When Cu substituting for Ge in Mg2GeO4 in Fd-3m (25% Cu) is calculated with PBEsol+SOC, the total spin moment m_s of the cell is 2.994 μB, the largest local magnetic moment (spin contribution) is 1.007 μB and the largest single-atom μ_orb (magnitude) is 0.110 μB. When a TiTaCo2(110) slab in P4/mmm (6.0 Å film) is calculated with DFT-HSE06 (remark: doubtful: it includes the strain energy of another functional's geometry), the γ_surf is 2.60 J m-2. When a MoPd8(100) slab in I4/mmm (8.2 Å film) is calculated with TM, the work function is 4.90 eV. We ran MACE-MPA-0 (machine-learned potential) on Zr substituting for Ta (site 1 of 2) in Bi4Ta2O11 in P-1 (1 in 4) and found that its ΔE_sub is 0.37 eV. We ran DFT (LDA) on a NbRh2Al(110) slab in P4/mmm (6.1 Å film) (remark: doubtful: it includes the strain energy of another functional's geometry) and found that its γ_surf is 2.65 J m-2. When the v_Ni× defect in TiV2NiSi2 in R-3m (24-atom cell, from the pure elements) is calculated with DFT (LDA) (remark: doubtful: it includes the strain energy of another functional's geometry), the formation energy E_f is 0.69 eV. We ran DFT-r2SCAN on Ag2HgGeS2Te2 in Fmm2 and found that its DOS near E_F (about ±0.4 eV) is 0.100 states/eV per atom. We ran r2SCAN+D3(BJ)-ATM on the Nb_Ti defect in MgZrTiO5 in Cmc2_1 (1 in 6) (remark: doubtful) and found that its total spin moment m_s of the cell is 1 μB.